When zinc oxide (ZnO) in #186 (wurtzite, [21̄1̄0] tension under constant 2 GPa hydrostatic tensile stress, other stress components relaxed, stress and strain relative to the hydrostatic state) is calculated with DFT (r2SCAN), the ρv² of the slowest elastic wave at 17.5% elongation is 10.6 GPa.
When scandium nitride (ScN) in #225 (tensile loading in the [100] direction, uniaxial stress state) is calculated with DFT (r2SCAN) (remark: past the first instability in r2SCAN), the ρv² of the slowest elastic wave at 5% elongation is 110.0 GPa, the ρv² of the slowest elastic wave at 10% elongation is 66.9 GPa and the ρv² of the slowest elastic wave at 15% elongation is 28.8 GPa.
We ran DFT (r2SCAN) on AlAs in F-43m (under a constant hydrostatic pressure of 4 GPa, in tension along [100], other stresses relaxed, stress and strain counted from the hydrostatic state) and found that its ρv² of the slowest elastic wave at 20% elongation is 4.3 GPa and its ρv² of the slowest elastic wave at 25% elongation is 0.4 GPa.
We ran DFT (r2SCAN) on magnesium aluminate (MgAl₂O₄) in #227 (spinel structure, sheared along [1̄1̄2] on (111), with the other stress components free to relax) (remark: past the first instability in r2SCAN) and found that its effective elastic constant of the slowest sound wave at shear strain γ = 24.5% is -6.2 GPa and its effective elastic constant of the slowest sound wave at shear strain γ = 28% is -18.6 GPa.
When pentatungsten trisilicide (W₅Si₃) in #140 (W₅Si₃ prototype, [001] tensile loading, all other stresses zero) is calculated with DFT (r2SCAN), the ρv² of the slowest elastic wave at 5% elongation is 78.4 GPa.
When vanadium trialuminide (VAl₃) in #139 (D022 structure, [100] tensile loading, all other stress components relaxed to zero) is calculated with DFT (r2SCAN) (remark: run without spin, though a magnetic state lies lower at the highest stress), the ρv² of the slowest elastic wave at 10% elongation is 44.7 GPa and the ρv² of the slowest elastic wave at 12.5% elongation is 30.1 GPa.
When aluminum antimonide (AlSb) in #216 (tensile loading in the [100] direction, uniaxial stress state) is calculated with DFT (r2SCAN), the ρv² of the slowest elastic wave at 27.5% elongation is 2.8 GPa.
We ran DFT (r2SCAN) on magnesium fluoride (MgF₂) in #136 (rutile-type, pulled along [001] with all other stress components at zero) (remark: past the first instability in r2SCAN) and found that its ρv² of the slowest elastic wave at 20% elongation is 10.4 GPa, its ρv² of the slowest elastic wave at 22.5% elongation is -9.9 GPa and its ρv² of the slowest elastic wave at 25% elongation is -44.0 GPa.
We ran DFT (r2SCAN) on Cu in Fm-3m (in tension along [211], other stresses relaxed) (remark: past the first instability in r2SCAN) and found that its ρv² of the slowest elastic wave at 10% elongation is -5.7 GPa and its ρv² of the slowest elastic wave at 15% elongation is -17.0 GPa.
We ran DFT (r2SCAN) on Al1 C1 Ti2 in #194 (Mn+1AXn (MAX) phase, pulled along [21̄1̄0], remaining stress components fully relaxed) and found that its ρv² of the slowest elastic wave at 20% elongation is 5.5 GPa.
We ran DFT (r2SCAN) on ceria (CeO₂) in #225 (fluorite, sheared on the (001) plane in the [100] direction, all other stresses relaxed to zero) and found that its effective elastic constant of the slowest sound wave at shear strain γ = 24.5% is 20.2 GPa.
We ran DFT (r2SCAN) on osmium (Os) in #194 (tensile loading in the [101̄0] direction, uniaxial stress state) and found that its ρv² of the slowest elastic wave at 10% elongation is 114.4 GPa and its ρv² of the slowest elastic wave at 12.5% elongation is 78.9 GPa.